When BiSbSe3 (space group Cm) is calculated with PET-MAD-S 1.6+D3(BJ) (machine-learned potential), the polycrystalline shear modulus in the Voigt-Reuss-Hill approximation is 15.15 GPa, the Hill-averaged Young's modulus is 39.40 GPa, the highest Γ-point phonon frequency of the simulation cell is 199.7 cm^-1, the mixing energy relative to Bi<sub>2</sub>Se<sub>3</sub> and Sb<sub>2</sub>Se<sub>3</sub> in the P-3m1 structure is -2.543 meV/atom and the Poisson's ratio from the Hill-averaged bulk and shear moduli is 0.300. We ran PET-OMat-S (machine-learned potential) on a Pt-on-Ti substitution in Ba<sub>2</sub>TiNbO<sub>6</sub> (space group Fm-3m, #225) (1-in-4 replacement) and found that its ΔE<sub>sub</sub> is 7.65 eV. We ran DFT (PBEsol) on the (110) surface of RuCuAl3 (space group I4mm) (6.6 Å film) and found that its work function is 4.63 eV. When TiSn3S7Te (space group P3m1) is calculated with r2SCAN meta-GGA, the density of states within about 0.4 eV of the Fermi energy is 0.267 states/eV per atom. We ran HSE06 hybrid DFT on Na substituting for Zr (site 1 of 3) in Zr5NbC5 (space group C2/m) (1 in 15) and found that its ΔE<sub>sub</sub> is 3.96 eV. When a neutral O interstitial in LiNiSO4F (space group P-1) (32-atom cell) is calculated with BEEF-vdW, the calculated highest occupied to lowest unoccupied eigenvalue gap is 0.911 eV. We ran BLYP on a Hf-on-Sc substitution (site 3 of 4) in Sc<sub>5</sub>Ga<sub>3</sub> (space group C2/m, #12) (1-in-20 replacement) (remark: doubtful: it includes the strain energy of another functional's geometry) and found that its ΔE<sub>sub</sub> is 0.34 eV. When a neutral missing W atom (site 1 of 3) in ordered W<sub>0.75</sub>Mo<sub>0.25</sub>O<sub>2</sub> (space group Cm, #8) (36-atom simulation cell, with respect to the elemental phases) is calculated with HSE06 hybrid DFT (remark: doubtful: it includes the strain energy of another functional's geometry), the defect formation enthalpy ΔH<sub>f</sub> is 0.17 eV. When Rh<sub>5</sub>Zn (space group P4/mmm, #123) is calculated with r2SCAN meta-GGA, the formation energy is -0.10 eV atom⁻¹. When a Ga-on-In substitution (site 3 of 3) in ScIn<sub>3</sub>Al<sub>4</sub>N<sub>8</sub> (space group P3m1, #156) (1-in-9 replacement) is calculated with DFT (PBEsol), the ΔE<sub>sub</sub> is -1.63 eV. When a neutral Ga-on-Sc antisite (17-fold site) in Sc<sub>3</sub>Cu<sub>6</sub>Ga<sub>5</sub> (space group C2/m, #12) (28-atom simulation cell, with respect to the elemental phases) is calculated with PET-OMAD-S (machine-learned potential), the defect formation enthalpy ΔH<sub>f</sub> is 2.36 eV. We ran r2SCAN+rVV10 on O substituting for Cl (next to 1 Mg and 2 Mn) in a sheet of Mg2MnCl6 (1 in 18) and found that its ΔE<sub>sub</sub> is 0.45 eV. When an Ir-on-Pt substitution in fluorite-type platinum dialuminide (space group Fm-3m, #225) (1-in-8 replacement) is calculated with r2SCAN meta-GGA, the ΔE<sub>sub</sub> is 0.59 eV. When a Sc-on-Ti substitution in TiIrRhIn (space group I-4m2, #119) (1-in-8 replacement) is calculated with r2SCAN meta-GGA, the ΔE<sub>sub</sub> is -0.38 eV. We ran DFT-LDA on a neutral Zr-on-Cu antisite in Sc<sub>2</sub>ZrNiCu<sub>2</sub>Al<sub>3</sub> (space group Amm2, #38) (36 atoms/cell) and found that its density of states within about 0.4 eV of the Fermi energy is 0.717 states/eV per atom. When LaPdZn<sub>2</sub>Si (space group Imm2, #44) is calculated with HSE06 hybrid DFT, the calculated VBM–CBM gap is 0.00 eV. When a Sn-on-Si substitution (site 4 of 5) in Ge<sub>2</sub>Si<sub>5</sub>C (space group Cm, #8) (1-in-30 replacement) is calculated with PET-MAD-S 1.6 (machine-learned potential), the ΔE<sub>sub</sub> is 0.19 eV. We ran BLYP on a Cs-on-Ba substitution in K2NiF4-type Ba<sub>2</sub>ZrO<sub>4</sub> (1-in-10 replacement) (remark: doubtful) and found that its M<sub>tot</sub> per cell is 0.989 Bohr magnetons. We ran r2SCAN meta-GGA on the (110) surface of Ag9Cu (space group Pmmm) (9.3 Å film) and found that its E<sub>surf</sub> is 0.97 J/m2. We ran PET-OMAD-S+D3(BJ) (machine-learned potential) on AgLiCdSiS4 (space group I-4) and found that its V/N is 20.0 Å³ per atom. When the (11-20) SrIn<sub>2</sub>SnO<sub>6</sub> surface (space group R-3, #148) (film thickness 5.5 Å) is calculated with DFT (PBEsol), the electron affinity is 4.32 eV. When MnAlB (space group P2/m, #10) is calculated with PBEsol+DMFT, the largest paramagnetic-state d-shell local moment at long times is 0.307 Bohr magnetons, the largest instantaneous d-shell magnetic moment is 1.837 Bohr magnetons and the quasi-particle mass in units of the bare band mass is 1.404. When the (001) surface of Ti2Mo (space group I4/mmm) (9.4 Å film) is calculated with DFT-LDA, the density of states within about 0.2 eV of the Fermi energy is 1.486 states/eV per atom. When the (100) ThZn<sub>4</sub> surface (space group I4/mmm, #139) (film thickness 4.2 Å) is calculated with optPBE-vdW, the work function is 4.27 eV. We ran HSE06 hybrid DFT on the (100) Ta<sub>5</sub>Pt surface (space group C2/m, #12) (film thickness 14.4 Å) and found that its calculated VBM–CBM gap is 0.00 eV. When an Al-on-Ge substitution (site 3 of 3) in Ca<sub>2</sub>TaPt<sub>3</sub>Ge<sub>4</sub> (space group C222, #21) (1-in-12 replacement) is calculated with r2SCAN+SOC, the density of states within about 0.4 eV of the Fermi energy is 0.412 states/eV per atom. We ran EAM (force field) on CoAl<sub>5</sub> (space group P-3m1, #164) and found that its bulk elastic modulus is 76 GPa. When the (110) IrCoPtAl surface (space group P4mm, #99) (film thickness 3.9 Å) is calculated with PET-OMat-S (machine-learned potential), the E<sub>surf</sub> is 1.93 J/m2. When the (100) Pt<sub>2</sub>NiCu<sub>3</sub> surface (space group C2/m, #12) (film thickness 3.9 Å) is calculated with HSE06 hybrid DFT, the density of states within about 0.2 eV of the Fermi energy is 0.519 states/eV per atom. We ran r2SCAN+rVV10 on Cu substituting for Mn in Cu2Sb-type MnAlGe (space group P4/nmm) (1 in 8) and found that its density of states within about 0.4 eV of the Fermi energy is 0.358 states/eV per atom, its spin polarisation near the Fermi level is 12.93 %, its M<sub>tot</sub> per cell is 17.74 Bohr magnetons and its maximum spin magnetic moment on a single atom is 2.893 Bohr magnetons. When the (100) surface of Pd4AuIn (space group C2/m) (4.2 Å film) is calculated with DFT (PBEsol), the E<sub>surf</sub> is 1.80 J/m2. We ran mBEEF on an ultrathin sheet of CaBi<sub>2</sub>O<sub>4</sub> (space group R-3m, #166) (1 monolayer) and found that its electron affinity is 1.58 eV.